Simulation summary

formula & space group & theory & remark & formation energy referenced to the R-3m phases of FePt$_4$ and NiPt$_4$ [meV atom⁻¹] \\
\hline
FeNiPt$_8$ & P2/m & hybrid DFT (HSE06) & doubtful & -17.07 \\